DFT results

Ti-W-Re compound TiW2Re (space group Immm), (112) slab; r2SCAN (remark: on (112), C next to Re, Ti and W, O to Ti and W); dissociation barrier of adsorbed CO (r2SCAN): 0.55 eV; ETS for CO dissociation in r2SCAN: -1.95 eV
Ta4MoC4 (tantalum molybdenum carbide) (space group I4/m), (001) slab; r2SCAN (remark: on (001), C next to Mo and Ta, O to Ta); dissociation barrier of adsorbed CO (r2SCAN): 0.77 eV; r2SCAN dissociative adsorption energy of CO (adjacent fragments): -2.95 eV